First-principles data

optB88-vdW//r²SCAN+rVV10 gives bis(cyclopentadienyl)ruthenium adsorbed on pristine amorphous Al₂O₃ (surface cell area 1.11 nm²) (remark: not checked against measurements; includes a rearrangement of the surface; one patch of a glass that a learned potential made) a non-dissociative adsorption energy (negative if bound) of -1.38 eV. r²SCAN+rVV10 predicts that tricarbonyl(trimethylenemethane)ruthenium adsorbed on a full inhibitor layer of dichlorodimethylsilane (bound by SiMe2Cl2 → SiC2H6Cl* + Cl*; 1.7 per nm²), less one molecule per cell, on clean TiN(100) (surface cell area 1.78 nm²) (remark: not checked against measurements; its electronic state is in doubt) has a non-dissociative adsorption energy (negative if bound) of -1.14 eV. rev-vdW-DF2//r²SCAN+rVV10 predicts that triethylaluminium adsorbed on a full inhibitor layer of aniline (bound by aniline → C6H6N* + ½ H2; 2.7 per nm²), less one molecule per cell, on clean (110) facet of W (surface cell area 1.48 nm²) (remark: not checked against measurements) has a non-dissociative adsorption energy (negative if bound) of -1.71 eV. HSE06-D3(BJ)//r²SCAN+rVV10 gives H2 adsorbed on a full inhibitor layer of octylphosphonic acid (bound by OctPO3H2 + OH* → PC8H18O3* + H2O; 4.1 per nm²) on a-SiO₂ with a surface OH coverage of 4.1 per nm² (surface cell area 1.45 nm²) (remark: r2SCAN+rVV10 missed its lab check on layers' densities and losses; one patch of a glass that a learned potential made; the reference surface relaxed to a lower form; the slab has a lower form) a non-dissociative adsorption energy (negative if bound) of -0.05 eV.